First-principles data

clean Mo(110), surface Mo atom (bonded to 10 Mo, and to S of the adsorbate; level with the adsorbate-free surface's top heavy atom; one of 2 alike) beside reacted BuSH (split into C4H9S (on Mo) and H (on Mo)), 0.89 nm⁻² coverage; r2SCAN on r2SCAN+rVV10 geometries (remark: other products may be lower); Bader charge on Mo in the ground state 0.14 e; Bader charge of Mo with the core hole (hole charge included) -0.31 e